Calculated properties

Calculations on Ag2BaS4Sn [I222] with r2SCAN + SOC yield a valence spin splitting of 1 meV and a conduction spin splitting of 0.00 meV.
Calculations on AgSeTeY [Cmm2] with r2SCAN+rVV10 yield a hole mass (along b) of 0.36 m_e, a hole mass (along c) of 0.50 m_e and a hole mass (along a) of 0.74 m_e.
With r2SCAN, we obtain for CoMg3Y3 [Fd-3m] a mean Bader basin volume (Y) of 20.6 Å³, a mean Bader basin volume (Mg) of 27.4 Å³ and a mean Bader basin volume (Co) of 33.8 Å³.
Calculations on MnSO4 [P-1] with HSE06 yield a sizes of the largest moments within atomic spheres (Mn) of 4.29 μB. As measured, MnSO4 (orthorhombic, Cmcm) has an ordered moment of 4.8 μB (for Mn, 4.2 K).